Cu$_{5}$Ni$_{7}$ (P3m1, #156) | DFT-PBEsol | formation energy 0.02 eV per atom
Pd2AuTe6 (P-31m) | r2SCAN+rVV10 | atomic volume 24.9 Å3/atom
Fe$_{2}$Co (P-3m1, #164), -2.4% biaxial strain in the (0001) plane | MACE-MPA-0 (machine-learned potential) | strain energy per atom 18.89 meV/atom | average in-plane stress (tensile positive) -11.05 GPa
ordered Ba$_{0.5}$Sr$_{0.5}$Al$_{2}$O$_{4}$ (P-31m, #162) | SevenNet-l3i5 (machine-learned potential) (remark: without LO-TO splitting) | ω$_{max}$(Γ) 904 cm⁻¹
SnSTe (R-3m, #166) | DFT-HSE06 | near-Fermi-level density of states (DOS, window half-width ≈ 0.2 eV) 0.179 states/eV per atom
ordered Hf$_{0.5}$Ti$_{1.5}$BiP (P3m1, #156) | r2SCAN+rVV10 | near-Fermi-level density of states (DOS, window half-width ≈ 0.2 eV) 0.339 states/eV per atom
KAu$_{2}$PO$_{4}$ (I-42m, #121), on the lattice of KAg2PO4 | DFT-r2SCAN | calculated E$_{g}$ 0.00 eV
Nb$_{3}$Te$_{2}$ (I4/mmm, #139), +0.75% uniaxial strain along [110] | r2SCAN+D3(BJ) | near-Fermi-level density of states (DOS, window half-width ≈ 0.2 eV) 0.467 states/eV per atom | strain energy per atom 0.751 meV/atom | uniaxial stress (tension positive) 1.537 GPa
Zr$_{5}$Ru$_{4}$In (P4/mmm, #123), -2.4% uniaxial strain along [100] | PET-OMAD-S (machine-learned potential) | atomic volume 17.7 Å3/atom
NiSc$_{2}$S$_{4}$ (Fd-3m, #227) | DFT-PBEsol (remark: not the ground state) | formation energy -1.38 eV per atom
MnHgF$_{2}$ (C2/m, #12), +3% biaxial strain in the (001) plane, other dimensions held | DFT-PBEsol | highest spin magnetic moment among all atomic sites 4.444 μB | average in-plane stress (tensile positive) 2.846 GPa
Na$_{3}$PSe$_{4}$ (Pmn2$_{1}$, #31), on the lattice of Ag3PSe4 | DFT-HSE06 | calculated direct band gap 2.273 eV